DFT results

DFT-r2SCAN run on Y3Ni11B4 (space group P6/mmm) finished: atomic volume = 11.8 Å³ per atom
r2SCAN+rVV10 run on Ba2Cd3Al (space group Pma2) finished: atomic volume = 30.1 Å³ per atom